First-principles data

Compound & Symmetry & System & Functional & Remark & Result \\
\hline
MgBeO2 & P3m1 & uniaxial [1-100] strain of +0.5% & GGA-PBEsol & - & E_strain 0.077 meV atom⁻¹; longitudinal stress in uniaxial tension (+) or compression (−) 0.676 GPa \\
gallium selenide & - & nanosheet, in-plane uniaxial ε = +3%, ⊥ shortest lattice translation & r2SCAN+D3(BJ)-ATM & - & E_strain 6.503 meV atom⁻¹; uniaxial stress (tension positive) 2.239 N/m \\
RuCo & C2/m & uniaxial [010] strain of +2.25% & GGA-PBE & - & calculated band gap 0.0 eV \\
SnSi7Ge8 & Cm & -2.4% (100) biaxial strain & GGA-PBE & - & first-shell Ge bond distance (max.) 2.629 Å; strain component in the direction normal to (100) 0.928 % \\
Nb2WMoSe8 & Imm2 & - & GFN1-xTB (tight binding) & - & density of states within about 0.4 eV of the Fermi energy 0.562 states/eV per atom \\
MoCo2 & Fd-3m & - & GGA-PBEsol & - & net magnetization 0.4 μB/atom \\
InGa4As5 & R3m & - & PBE+D3 & - & enthalpy of formation -0.3 eV/atom \\
Nb4FeS8 & F-43m & - & PET-OMat-S (machine-learned potential) & without LO-TO splitting & highest optical phonon frequency at Γ 404 1/cm \\